[ωB97M-V//PBE0-D3(BJ)] gas-phase reaction BH2OCH(CH2N(CH3)2)(CH3) → BH2OCH(CH2NCH3)(CH3) + CH3 (remark: not checked against measurements): reaction enthalpy at 298 K = 301.9 kJ/mol
[PBEsol on HSE06 geometries] alpha-quartz SiO2 (#154), Al–As defect pair (Al_Si–As_Si), charge -1, spin 1/2, about C1 symmetry, nucleus: O with 1 Si at 1.61 Å and 1 As at 1.84 Å, 1.84 Å from the atom with the most spin (remark: this charge is never the stable one): isotropic ¹⁷O hyperfine coupling a = -122 MHz, axial ¹⁷O hyperfine coupling b (A∥ = a + 2b) = -34.6 MHz, quadrupole coupling eQVzz/h of ¹⁷O = -5.36 MHz, net spin on the atom (in its Voronoi cell) = 0.212 electrons
[ωB97M-V//ωB97X-D3(BJ)] the gas-phase dissociation AsHI⁺ → AsH⁺ + I (remark: not checked against measurements): dissociation energy at 0 K = 2.90 eV
[HSE06 on r²SCAN geometries] single Ba atom inserted into an amorphous SiN:H network with 20 at.% H, averaged over the lowest-energy site in each cell (remark: not checked against measurements; the glass is a bond-switching model; the guest binds to a flaw of the glass in some cells): transition level above valence band (+2/0) = 2.44 eV
[HISS] H_i point defect near the interface of a-Al2O3 on a-InGa3Zn2O8, 0.6 Å from interface 1 in a-InGa3Zn2O8, bonded to 1 O for q = +1 and to 1 Zn for q = -1 (remark: one site in one model; one charge is only metastable; the glass itself may hold the carrier; the same calculation in HSE06 missed its lab check): transition level above valence band of amorphous InGa3Zn2O8 (+1/-1) = 4.19 eV
[rev-vdW-DF2//r²SCAN+rVV10] fluorinated monoclinic ZrO2(-111), with 18.0 F per nm², reaction Zr(acac)3* + F* → Zr vacancy + ZrF(acac)3(g) at a top Zr atom (originally bonded to already come out onto the surface, 6.4 Å from its site, and has 6 F), in a rebuilt form of the surface, 1.33 nm² cell (remark: not checked against measurements; includes a rearrangement of the surface; the surface has many rebuilt forms, and lower ones may exist; the surface is metastable, as it has a lower form): desorption energy of the etch product = 3.13 eV
[optB86b-vdW] AbC AcB-stacked antiparallel bilayer SnSe2, biaxial strain ε = +2%, site order: bottom to top, uppercase = anion (remark: not checked against measurements): theoretical band gap = 0.60 eV
[scalar-relativistic ωB97M-V] single gas-phase pair of neutral Rb and Mo atoms, lowest-energy state found, zero impact parameter, as a function of c.m. collision energy (remark: not checked against measurements): distance of closest approach (at 1000 eV) = 0.646 Å, distance of closest approach (at 3000 eV) = 0.4633 Å
[LC-ωPBE-D3(BJ)/SMD//B3LYP-D4] solution-phase Ge–H scission by HF (germanium model cluster GeH2(GeH3)–H, water as solvent), 3 additional explicit water molecules, 1 M etchant, direct pathway without adduct formation (remark: this method missed its lab check; ωB97M-V's barriers for Ge and SiGe are far above those from measured etch rates): Gibbs energy barrier at 25 °C (largest rise from the reactants or any minimum reached first) = 147.2 kJ/mol, log10 of the Eyring rate per bond in s⁻¹ (25 °C, 1 mol/L of etchant) = -13.0
[B3LYP-D4/C-PCM] first intermediate in the aqueous cleavage of the Ge-O bond of GeCl3-OGeH3 (a cluster model of GeO2) by H2O2 (keeping its O-O bond), 3 further explicit waters, etchant at 1 mol/L, associative path; at this point: adduct: Ge-O distance (bond to the leaving group) = 1.780 Å
[PBE0-D3(BJ)/SMD//B3LYP-D4] reaction in water in which HO2⁻ oxidizes the Ge–Si bond of Ge(OSiH3)(SiH3)2-SiH3 (a molecular model of SiGe underneath its native oxide), 3 additional explicit water molecules, 1 M etchant, stepwise oxidation (remark: this method missed its lab check; the change with temperature is unreliable; ωB97M-V's barriers for Ge and SiGe are far above those from measured etch rates): log10 of the Eyring rate per bond in s⁻¹ (80 °C, 1 mol/L of etchant) = 7.7
[LDA] Hf-alloyed SrTiO3 perovskite with 1 Hf on the Ti sublattice per 4 formula units, (001) film, +3% biaxial strain, space group P2, pseudocubic axes with a ≤ b, single domain, T = 0 K, constant strain (remark: the same calculation in r2SCAN+rVV10 missed its lab check; a very soft mode makes the permittivity uncertain normal to the film; for one orientation of the dopants; the cell is polar, so this may be a frozen ferroelectric's response; its symmetry isn't settled; omits the quantum motion that keeps real SrTiO3 non-polar): mean static permittivity = 90.8, static permittivity normal to the film = 175, static permittivity along a = 48.8, static permittivity along b = 48.8, static permittivity along c = 175
[HSE06 on r²SCAN geometries] amorphous InGaZnO4 (a-InGaZnO4), O atom (bonded to 3 In and 1 Ga; 3.44 Å from the defect) at interstitial H (charge -1; as a hydroxyl; nearest metals Ga at 2.5 Å, In at 2.6 Å, Zn at 2.8 Å, Zn at 2.9 Å and In at 3.1 Å) (remark: such values missed their lab check; a learned potential made the glass; it may ionize in a larger cell; metals trap two of the electrons, and in HSE06 such forms are almost never as stable as charge +1): quadrupole coupling C_Q of ¹⁷O = 2.88 MHz
[HSE06] CaNiIn2 (#63), crystal structure from r2SCAN, cell edges a, c, b in order of increasing length: product ρλ of resistivity and mean free path (constant mean free path, along a) = 14.6 ×10⁻¹⁶ Ω m², product ρλ of resistivity and mean free path (constant mean free path, along b) = 20.4 ×10⁻¹⁶ Ω m², product ρλ of resistivity and mean free path (constant mean free path, along c) = 11.7 ×10⁻¹⁶ Ω m², product ρλ of resistivity and mean free path (constant mean free path, from the conductivity's mean over directions) = 14.8 ×10⁻¹⁶ Ω m²
[r²SCAN-D4//ωB97X-D3(BJ)] electron-impact cracking of ZrCl3(O2CH) gas to ZrCl3⁺ + O2CH + 2e⁻ (remark: not checked against measurements): thermochemical threshold energy at 0 K = 12.77 eV
[HSE06 on r²SCAN+rVV10 geometries] polar o-phase (Pca21) HfO2 (101) film with 8 layers of metal ions and vacuum on both sides, P ∥ c, NH2⁻(ads) on the P+ face and H⁺(ads) on the P− face, 1 of each per 36 Å² cell (remark: not checked against measurements; sensitive to the arrangement of H): vacuum level at the polarization's positive face minus that at its negative face = 0.44 eV, change in ionisation energy from the bare film (from the bulk band edge, mean of both faces) = -0.48 eV
[r²SCAN+rVV10] perovskite SrTiO3 with 1 Mg for Sr in 4 formula units, stress-free, space group Pm (remark: not checked against measurements): mean bond length of Mg = 2.114 Å, shortest bond of Mg = 2.062 Å, effective coordination number of Mg = 4.6, largest displacement of Mg from its ideal site = 0.83 Å, mean bond length of Sr = 2.646 Å, shortest bond of Sr = 2.459 Å
[r²SCAN on HSE06 geometries] Si, Ga–Sn defect pair (Ga_Si–Sn_Si), charge 0, spin 1/2, about C3v symmetry, nucleus: Si with 3 Si at 2.34 to 2.36 Å and 1 Ga at 2.36 Å, 3.94 Å from the atom with the most spin, mean of 3 alike (remark: probably depends on the cell's size): net spin on the atom (in its Voronoi cell) = 0.021 electrons
[r²SCAN] ferroelectric LiTaO3, Si atom occupying a Ta lattice site: Bader charge of the Si atom (defect charge +3) = 3.32 e, Bader charge of the Si atom (defect charge -1) = 3.31 e
[r²SCAN] Os (P63/mmc), slip by 1/3[-12-10] on (10-10), under 3% compressive strain along the plane's normal, counting the work against that constant stress (remark: not checked against measurements): unstable stacking fault energy (also relaxed sideways) = 1964 mJ/m², fraction of the slip at the energy's maximum (also relaxed sideways) = 0.34
[r²SCAN ΔSCF on r²SCAN+rVV10 geometries] amorphous Al2O3 with 7.2 OH per nm², C atom (in C3H7Cl2Si; bonded to 3 H and C) of reacted Si(nPr)Cl3 (split into C3H7Cl2Si (on O) and Cl (with no bond to the surface)), coverage 0.90 per nm² (remark: its lab check passed, but had no case like this; one small patch, and a learned potential made the glass; the surface is metastable, as it has a lower form; other products may be lower): core-level C 1s binding energy (from the vacuum level of the adsorbate-free surface, calibrated to one measured line) = 289.85 eV
[ωB97M-V//ωB97X-D3(BJ)] gas-phase reaction WSCl3⁻ → WSCl2 + Cl⁻ (remark: not checked against measurements; a ground state's spin is unsure): dissociation energy at 0 K = 2.81 eV
[RPBE on rescaled rev-vdW-DF2 geometries] single Hf-for-Ru substitution 4.3 Å under the terminating Al plane of RuAl(100) (remark: the same calculation in rev-vdW-DF2 missed its lab check on pure metals): substitution energy (Hf taken from solid Hf, Ru returned to solid Ru) = 0.15 eV
[optB88-vdW//rev-vdW-DF2] AlCl2F* → AlCl2* + F* on Al/Ir-terminated IrAl(110) (remark: the same calculation in rev-vdW-DF2 missed its lab check; the saddle is mainly another motion than the bond's breaking): activation barrier from the adsorbed reactant = 1.11 eV, energy of the transition state relative to the gas-phase reactant = -1.12 eV
[rev-vdW-DF2//r²SCAN+rVV10] TiN(111), with a full layer of O in the places of the next N, after adsorbing 6.5 Cl per nm², removal of one surface atom as TiCl3(g), periodic surface cell, 0.93 nm² in area (remark: not checked against measurements; a rebuilt layer, which a real surface needn't reach; an upper bound): removal energy (at the easiest site found, with any ligands taken from the surface) = 2.61 eV
[rev-vdW-DF2] an adlayer of CO on Co/Si-terminated CoSi(100), 1.17 nm² cell (remark: not checked against measurements): mean adsorption energy per adsorbate (negative if bound) (11.9 per nm²) = -1.06 eV
[ωB97M-V/SMD//B3LYP-D4] the second transition state in the aqueous cleavage of the Y-O bond of Y(OH)F(H2O)-OY(OH)2(H2O) (a cluster model of Y2O3) by HF2⁻, 3 further explicit waters, etchant at 1 mol/L, a path on which the metal first binds the new group; at this point: Y-F forms: Y-O Wiberg bond order (bond to the leaving group) = 0.41, intrinsic atomic orbital charge on the central Y = 1.49 e, intrinsic atomic orbital charge on the leaving O = -0.85 e, Y-F Wiberg bond order (forming bond) = 0.07
[HSE06 on r²SCAN geometries] amorphous gallium zinc oxide with an atomic Ga:Zn ratio of 1:1, O atom (bonded to 1 Ga and 2 Zn; to 1 Ga and 3 Zn without the defect; 2.66 Å from the defect) at interstitial H (charge +1; as a hydroxyl; nearest metals Ga at 2.4 Å, Ga at 2.6 Å, Zn at 2.6 Å, Zn at 2.6 Å and Zn at 2.6 Å) (remark: such values missed their lab check; a learned potential made the glass; includes a lasting rearrangement of the glass): quadrupole coupling C_Q of ¹⁷O = 5.18 MHz
[one-shot HSE06 on r²SCAN+rVV10 orbitals and geometries] free-standing (110) film of 11 cation layers cut from zinc blende (F-43m) GaN, 4.5 x 4.5 x 4.5 Å reference cell for hkl, uncovered surfaces (remark: not checked against measurements; the k-mesh can miss a band edge): ionisation energy (mean of both faces) = 6.56 eV, electron affinity (mean of both faces) = 3.78 eV, theoretical band gap (counting any surface states) = 2.78 eV
[ωB97M-V//ωB97X-D3(BJ)] gaseous CrO⁺, cation of: chromium monoxide: ground-state spin multiplicity = 4
[a collision-limit estimate on CCSD(T)//PBE0-D3(BJ)] the gas-phase reaction Cr(CO)5(NCMe) → Cr(CO)4(NCMe) + CO, NCMe: acetonitrile (remark: not checked against measurements; the program warned about an electronic state): log10 of an upper bound on the high-pressure rate constant in s⁻¹ (200 °C) = 2.1, log10 of an upper bound on the high-pressure rate constant in s⁻¹ (300 °C) = 5.0, log10 of an upper bound on the high-pressure rate constant in s⁻¹ (400 °C) = 7.1
[r²SCAN] CuAl2 (I4/mcm), free-standing 2.26 nm thick (110) film, 21 atomic layers, both faces Al-terminated and cut 1.35 Å above the next Al layer (remark: this method missed its lab check on elements' work functions): work function = 4.49 eV